According to PET-OMAD-S (machine-learned potential), cubic K2SnCl6 in Fm-3m has a relative total energy (P4/mnc phase taken as zero) of 4.33 meV per atom. At the LAK level, K2GeBr6 in P21/c (remark: doubtful: it includes the strain energy of another functional's geometry) shows a relative total energy (P4/mnc phase taken as zero) of -2.10 meV per atom.